DFT results

| compound | symmetry | system | functional | result |
|---|---|---|---|---|
| magnesite (magnesium carbonate) | R-3c | - | HSE06@PBE | computed direct band gap 7.696 eV |
| lead titanium oxide | P4mm | ε_biax = +2.25% in the (001) plane, all other strains zero | PBEsol | avg. NN distance rNN 2.008 angstrom; smallest first-neighbour distance of titanium 1.756 angstrom; maximum distance from Ti to its first-shell neighbors 2.007 angstrom |